LaAl3Te6 (Cc) / r2SCAN+rVV10 / enthalpy of formation: -0.83 eV per atom
SrTiC (P4/nmm) / r2SCAN meta-GGA / enthalpy of formation: -0.62 eV per atom
Pd2O(SO4) (I41/a) / r2SCAN+rVV10 / enthalpy of formation: -0.95 eV per atom
Mo3O5 (C2/c) / HSE06 hybrid DFT / enthalpy of formation: -1.73 eV per atom
Bi2WO7 (Fmm2) / r2SCAN+rVV10 / enthalpy of formation: -1.65 eV per atom
ScRuMoO6 (P-421m) / r2SCAN meta-GGA / enthalpy of formation: -2.24 eV per atom
Ni2Pd4Cu3 (C2/m) / r2SCAN meta-GGA / enthalpy of formation: -0.04 eV per atom
Ra4BaThNb2O12 (C2/m), non-spin-polarized / HSE06 hybrid DFT / enthalpy of formation: -3.00 eV per atom
BiNbSb2Te6 (P312) / r2SCAN+rVV10 / enthalpy of formation: -0.24 eV per atom
NiPt2 (Immm) / r2SCAN meta-GGA / enthalpy of formation: -0.07 eV per atom
Rh2RuTe6 (Pnma) / r2SCAN+rVV10 / enthalpy of formation: -0.44 eV per atom
LaPtNbO6 (P21/c) / r2SCAN meta-GGA / enthalpy of formation: -2.44 eV per atom